Calculated properties

a mean-field microkinetic model on optB88-vdW//rev-vdW-DF2 (worse than guessing on published processes) predicts that thermal ALD of CoSi2 on Si-terminated CoSi2(111) from CoCp(CO)2, then SiCl4, then H2 (doses: 10 Pa for 2 s then 100 Pa for 10 s then 100 Pa for 10 s, with 5 s purges) (remark: this model missed its lab check; growth from the precursor alone may be false; the model has no sink for the precursor's carbon, so any that stays limits growth; self-limited growth, off the film's composition, with solid C favoured) has a net Co growth per cycle (400 °C) of 0.81 atoms/nm² and a net Si growth per cycle (400 °C) of 0.051 atoms/nm².

a mean-field microkinetic model on optB88-vdW//rev-vdW-DF2 (worse than guessing on published processes) predicts that thermal ALD of CoSi on Co/Si-terminated CoSi(100) from Co(tmeda)Cl2, then SiH2I2 (doses: 10 Pa for 2 s then 100 Pa for 10 s, with 5 s purges, tmeda: tetramethylethylenediamine) (remark: this model missed its lab check; growth from the precursor alone may be false; the precursor already loosens a ligand as it lands; the model has no sink for the precursor's carbon, so any that stays limits growth; some by-products' volatility is assumed; self-limited growth, off the film's composition) has a net Co growth per cycle (200 °C) of 8.3 atoms/nm² and a net Si growth per cycle (200 °C) of 17 atoms/nm².